Compound  Space group  Theory  Remark  ΔE_mix vs. P4/mmm CsCdCl₂Br and P4/mmm KCdCl₂Br [meV per atom]
CsKCd₂Cl₄Br₂  I4/mmm  PBEsol  doubtful: the cell and its end members may not have kept one structure  0.745